Simulation summary

cubic palladium diselenide (Pa-3, cubic) was studied in rev-vdW-DF2, where its ΔEf equals -0.27 eV/atom.
dirhodium trioxide(II) was studied in r²SCAN, where its net spin moment equals 0.00 μB per atom.
triclinic Br4ILiO4W2 (P-1, triclinic) was studied in r2SCAN+rVV10, where its energy above the lowest-energy combination of other phases equals 28 meV per atom.
Within r2SCAN+rVV10, trigonal Al4GeSiTe2 (P3m1, trigonal) is found to have a volume per atom of 26.1 Å³ per atom.
The (010) surface of KSbO2 (C2/c) was studied in r2SCAN+rVV10, where its ionisation energy equals 4.06 eV.
BaLa2Si2O8 (P3) (temperature: 300) was studied in Boltzmann equation in PET-MAD, on a structure that the potential relaxed and DFT didn't, where its ratio of coherences' conductivity κC to total lattice thermal conductivity at 300 K (Boltzmann equation, machine-learned force field) equals 69.07 %, its Γ_4ph/Γ_total of heat-carrying modes (300 K, BTE, ML potential) equals 14.9 %, its thermal-conductivity-weighted median phonon mean free path at 300 K from the BTE with a machine-learning interatomic potential equals 0.9 nm, its lattice contribution to the a-axis thermal conductivity at 300 K (MLFF + BTE) equals 0.56 W/(m·K), its lattice contribution to the thermal conductivity along b at 300 K (Boltzmann transport, ML interatomic potential) equals 0.56 W/(m·K) and its lattice thermal conductivity along [001] at 300 K obtained by solving the BTE with MLIP force constants equals 0.86 W/(m·K).
tetragonal Pd3Pt5Se8 (P-4, tetragonal) was studied in r2SCAN, from the elastic constants, where its longitudinal sound velocity vl (polycrystalline average) equals 4.09 km/s, its transverse elastic wave velocity vt of the polycrystalline material equals 1.84 km/s and its Debye temperature (TD) derived from the elastic tensor equals 225 K.
behierite (tantalum orthoborate) (temperature: 300, mass of: Ta, mass: 45.0) was studied in Boltzmann equation in r2SCAN, with Ta's mass set to 45, where its directionally averaged κL at 300 K from the r2SCAN phonon BTE with one element's mass altered equals 58.17 W/(m·K), its lattice thermal conductivity along the most conductive direction at 300 K (BTE, r2SCAN, atomic mass of one element changed) equals 72.22 W/(m·K), its r2SCAN BTE phonon thermal conductivity κph in the direction of poorest heat conduction at 300 K, with one element assigned a different mass equals 51.14 W/(m·K), its κ_lat anisotropy ratio (max/min) at 300 K from the r2SCAN phonon BTE with mass substitution on a single element equals 1.41, its orientationally averaged lattice thermal conductivity κl at 300 K with monoisotopic elements and mass substitution on one species (Peierls–Boltzmann equation, r2SCAN) equals 58.55 W/(m·K) and its mean relative phonon linewidth at 300 K (BTE, r2SCAN, one element's mass changed) equals 0.52 %.
monoclinic CsF8OP (P2_1/m, monoclinic) was studied in r2SCAN+rVV10, where its bulk modulus B equals 14 GPa.
Within r²SCAN, orthorhombic BeO2Zn (Pna2_1, orthorhombic) is found to have a ΔEf of -2.28 eV/atom.
Within r2SCAN+rVV10, rhombohedral AsTeY2 (R-3m, rhombohedral) is found to have a net spin moment of 0.00 μB per atom.
Within r²SCAN, cubic Ba6O8Th (Fm-3m, cubic) is found to have a crystal density of 5.93 g cm⁻³, an energy above the lowest-energy combination of other phases of 32 meV per atom and an atomization energy per atom of 5.75 eV/atom.
orthorhombic In4Pt2Y5 (Pbam, orthorhombic) was studied in r²SCAN, where its volume per atom equals 24.4 Å³ per atom.
rhombohedral MoPt3Sb12 (R-3, rhombohedral) was studied in r2SCAN+rVV10, where its bulk modulus B equals 95 GPa.
monoclinic Li5O5Sb (C2/m, monoclinic) was studied in r²SCAN, where its bulk modulus B equals 103 GPa.
tetragonal GaGe4ReRu2 (P-4n2, tetragonal) was studied in r²SCAN, where its volume per atom equals 15.1 Å³ per atom.